* gas-phase reaction Zr(NMe2)2(OH)2 → Zr(NMe2)2(OH) + OH: PBE0-D3(BJ) d_reactant(Zr-O), leaving ligand 1.946 Å, total Wiberg-Mayer bond order to the leaving ligand 0.96, relaxed bond stiffness (inverse compliance) of the bond being cleaved 301 N/m, sum of Bader atomic charges over the leaving ligand in the reactant -0.68 e, D_e (frozen fragment geometries) 551 kJ/mol
* the gas-phase reaction ZrCl3(OSiH3) → ZrCl3 + OSiH3: PBE0-D3(BJ) d_reactant(Zr-O), leaving ligand 1.890 Å, total Wiberg-Mayer bond order to the leaving ligand 1.08, relaxed bond stiffness (inverse compliance) of the bond being cleaved 419 N/m, sum of Bader atomic charges over the leaving ligand in the reactant -0.59 e, D_e (frozen fragment geometries) 570 kJ/mol
* gas-phase reaction Zr(NMe2)(OH)3 → Zr(NMe2)(OH)2 + OH: PBE0-D3(BJ) d_reactant(Zr-O), leaving ligand 1.947 Å, total Wiberg-Mayer bond order to the leaving ligand 0.95, relaxed bond stiffness (inverse compliance) of the bond being cleaved 293 N/m, sum of Bader atomic charges over the leaving ligand in the reactant -0.68 e, D_e (frozen fragment geometries) 540 kJ/mol
* gas-phase reaction Zr(OMe)4(OH2) → Zr(OMe)4 + H2O: PBE0-D3(BJ) d_reactant(Zr-O), leaving ligand 2.442 Å, total Wiberg-Mayer bond order to the leaving ligand 0.21, relaxed bond stiffness (inverse compliance) of the bond being cleaved 47 N/m, sum of Bader atomic charges over the leaving ligand in the reactant 0.03 e, D_e (frozen fragment geometries) 73 kJ/mol
* gas-phase reaction ZrCp(OH)3 → ZrCp(OH)2 + OH: PBE0-D3(BJ) d_reactant(Zr-O), leaving ligand 1.945 Å, total Wiberg-Mayer bond order to the leaving ligand 0.97, relaxed bond stiffness (inverse compliance) of the bond being cleaved 286 N/m, sum of Bader atomic charges over the leaving ligand in the reactant -0.67 e, D_e (frozen fragment geometries) 521 kJ/mol
* the gas-phase reaction ZrCl3(OEt) → ZrCl3 + OEt: PBE0-D3(BJ) d_reactant(Zr-O), leaving ligand 1.861 Å, total Wiberg-Mayer bond order to the leaving ligand 1.18, relaxed bond stiffness (inverse compliance) of the bond being cleaved 468 N/m, sum of Bader atomic charges over the leaving ligand in the reactant -0.54 e, D_e (frozen fragment geometries) 511 kJ/mol
* gas-phase reaction ZrCl4(thf) → ZrCl4 + THF, thf: tetrahydrofuran: PBE0-D3(BJ) d_reactant(Zr-O), leaving ligand 2.312 Å, total Wiberg-Mayer bond order to the leaving ligand 0.29, relaxed bond stiffness (inverse compliance) of the bond being cleaved 80 N/m, sum of Bader atomic charges over the leaving ligand in the reactant 0.06 e, D_e (frozen fragment geometries) 127 kJ/mol
* the gas-phase reaction ZrMe(OMe)3 → ZrMe(OMe)2 + OMe: PBE0-D3(BJ) d_reactant(Zr-O), leaving ligand 1.920 Å, total Wiberg-Mayer bond order to the leaving ligand 0.99, relaxed bond stiffness (inverse compliance) of the bond being cleaved 380 N/m, sum of Bader atomic charges over the leaving ligand in the reactant -0.65 e, D_e (frozen fragment geometries) 510 kJ/mol